DFT results

O4 Ti1 V1 (space group P21)
functional: r2SCAN+U
volume: 10 Å³ per atom

Cs1 H3 Mg1 (space group R-3m)
functional: r²SCAN
volume: 17 Å³ per atom